Computed values

Q: What does PBE+D3(BJ) give for a freestanding sheet of ordered ZrSe1.5Te0.5 (space group Cm, #8) (1L)?
A: The work function is 4.96 eV.